DFT results

- monoclinic Cd5 S2 Se4 Zn1 [Cm, No. 8], Sb-for-Se substitution (Sb<sub>Se</sub>) (site 3 of 4), site fraction 1/12: DFT (PBEsol) substitution energy 2.34 eV
- monoclinic Cd2 Mg2 Se3 Te1 [C2, No. 5], S-for-Se substitution (S<sub>Se</sub>) (site 2 of 2), site fraction 1/12: PBEsol+D3(BJ) (remark: doubtful: it includes the strain energy of another functional's geometry) substitution energy -0.49 eV
- L12 TiIr<sub>3</sub> [Pm-3m, No. 221], Rh-for-Ti substitution (Rh<sub>Ti</sub>), site fraction 1/8: DFT-LDA (remark: doubtful: it includes the strain energy of another functional's geometry) substitution energy 3.30 eV
- tetragonal Ag1 C1 La2 Ru1 [P4/mmm, No. 123], Mg-for-Ag substitution (Mg<sub>Ag</sub>), site fraction 1/6: r2SCAN meta-GGA substitution energy 0.44 eV
- NaPt3O4 [Pm-3n], P substituting for O, 1 in 16: MS-PBEl (remark: doubtful: it includes the strain energy of another functional's geometry) substitution energy 1.95 eV
- triclinic Ga1 In4 P2 Sb3 [P1, No. 1], Al-for-In substitution (Al<sub>In</sub>) (site 1 of 4), site fraction 1/16: PET-OMat-S (machine-learned potential) substitution energy -0.36 eV
- Hg2Zn2S3Te [Pm], Ga substituting for Zn (site 2 of 4), 1 in 8: r2SCAN+SOC substitution energy 0.96 eV
- Ca2Cu4Si3P [P4mm], As substituting for P, 1 in 4: MACE-MPA-0 (machine-learned potential) substitution energy 0.19 eV
- rhombohedral Al1 As3 Ga3 Sb1 [R3m, No. 160], Se-for-As substitution (Se<sub>As</sub>) (site 2 of 3), site fraction 1/12: HSE06 hybrid DFT (remark: doubtful: it includes the strain energy of another functional's geometry) substitution energy 0.67 eV
- rhombohedral Cd2 Mg2 Se1 Te3 [R3m, No. 160], Hg-for-Cd substitution (Hg<sub>Cd</sub>) (next to 4 Te), site fraction 1/8: HSE06 hybrid DFT (remark: doubtful: it includes the strain energy of another functional's geometry) substitution energy 0.65 eV
- trigonal S1 Se4 Te1 Zr3 [P3m1, No. 156], I-for-S substitution (I<sub>S</sub>), site fraction 1/4: rVV10 substitution energy 0.80 eV
- orthorhombic Ag1 Al4 Pd3 Y2 [C222, No. 21], Au-for-Pd substitution (Au<sub>Pd</sub>) (4-fold site), site fraction 1/9: optB88-vdW (remark: doubtful: it includes the strain energy of another functional's geometry) substitution energy 0.27 eV
- hardystonite (Ca<sub>2</sub>ZnSi<sub>2</sub>O<sub>7</sub>), Al-for-Zn substitution (Al<sub>Zn</sub>), site fraction 1/4: OFR2 (remark: doubtful: it includes the strain energy of another functional's geometry) substitution energy -1.33 eV
- monoclinic Ga2 In1 P3 [Pm, No. 6], Se-for-P substitution (Se<sub>P</sub>) (site 6 of 6), site fraction 1/12: DFT (PBEsol) (remark: doubtful) substitution energy 0.36 eV
- hexagonal Ba1 Ge4 Pd6 [P-6m2, No. 187], Sn-for-Ge substitution (Sn<sub>Ge</sub>) (9-fold site), site fraction 1/12: SG4 (remark: doubtful: it includes the strain energy of another functional's geometry) substitution energy 0.13 eV
- naquite (FeSi), Li-for-Si substitution (Li<sub>Si</sub>), site fraction 1/16: PET-OMat-S (machine-learned potential) substitution energy 1.87 eV
- hexagonal S1 Ti1 [P-6m2, No. 187], Te-for-S substitution (Te<sub>S</sub>), site fraction 1/27: HSE06 hybrid DFT substitution energy 3.00 eV
- triclinic ordered PbS<sub>0.25</sub>Se<sub>0.75</sub> [P-1, No. 2], Te-for-S substitution (Te<sub>S</sub>), site fraction 1/4: PET-OMAD-S (machine-learned potential) substitution energy 0.47 eV
- Ca2RuZn3 [R-3m], Zr substituting for Ca, 1 in 8: r2SCAN+rVV10+SOC substitution energy -0.08 eV
- MoSi2-type Ti<sub>2</sub>Pd [I4/mmm, No. 139], Mg-for-Pd substitution (Mg<sub>Pd</sub>), site fraction 1/9: HSE06 hybrid DFT (remark: doubtful) substitution energy 2.01 eV
- monoclinic Cs1 F1 O7 P2 Si1 [P2<sub>1</sub>, No. 4], Sn-for-P substitution (Sn<sub>P</sub>) (site 2 of 2), site fraction 1/8: HSE06 hybrid DFT substitution energy 6.85 eV
- NbMoSi2C4 [P3m1], P substituting for Si (site 1 of 2), 1 in 8: DFT-LDA (remark: doubtful: it includes the strain energy of another functional's geometry) substitution energy 0.52 eV
- 1T-SnSe<sub>2</sub>, Na-for-Sn substitution (Na<sub>Sn</sub>), site fraction 1/9: r2SCAN+D3(BJ)+SOC (remark: doubtful: it includes the strain energy of another functional's geometry) substitution energy 1.30 eV
- orthorhombic Cu1 O3 Sr2 [Immm, No. 71], P-for-O substitution (P<sub>O</sub>) (next to 2 Cu), site fraction 1/15: DFT (PBEsol) substitution energy 5.46 eV
- monoclinic Hg1 Pb3 Sn2 Te6 [Pm, No. 6], Ga-for-Pb substitution (Ga<sub>Pb</sub>) (site 2 of 3), site fraction 1/6: DFT (PBEsol) substitution energy 0.53 eV
- 6R-TaS<sub>2</sub> [R3m, No. 160], Bi-for-S substitution (Bi<sub>S</sub>) (site 4 of 4), site fraction 1/16: r2SCAN+D3(BJ)+SOC (remark: doubtful: it includes the strain energy of another functional's geometry) substitution energy 2.32 eV
- TiS3 [P21/m], Bi substituting for S (site 2 of 3), 1 in 24: DFT-LDA (remark: doubtful: it includes the strain energy of another functional's geometry) substitution energy 1.66 eV
- tetragonal ordered Fe<sub>3</sub>Ga<sub>0.5</sub>Al<sub>0.5</sub> [P4/mmm, No. 123], Ge-for-Al substitution (Ge<sub>Al</sub>), site fraction 1/4: SevenNet-l3i5 (machine-learned potential) substitution energy 0.23 eV
- Hf4SiN2 [Cmcm], Ge substituting for Si, 1 in 4: MACE-MPA-0 (machine-learned potential) substitution energy 0.22 eV
- orthorhombic Ba2 Cd1 Se3 [Pnma, No. 62], Ga-for-Cd substitution (Ga<sub>Cd</sub>), site fraction 1/8: r2SCAN meta-GGA (remark: doubtful) substitution energy 0.78 eV
- trigonal Sc2 Se1 [P-3m1, No. 164], Te-for-Se substitution (Te<sub>Se</sub>), site fraction 1/9: MACE-MPA-0 (machine-learned potential) substitution energy 1.37 eV
- RbCuO2 [C2/c], K substituting for Rb, 1 in 8: DFT-LDA (remark: doubtful: it includes the strain energy of another functional's geometry) substitution energy -0.03 eV